Simulation summary

According to GGA-PBE, Ta4Nb4SiCN4 (space group C222) (remark: doubtful: it includes the strain energy of another functional's geometry) has a formation energy referenced to the I-4m2 phases of Ta2Nb2CN2 and Ta2Nb2SiN2 of -6.943 meV per atom.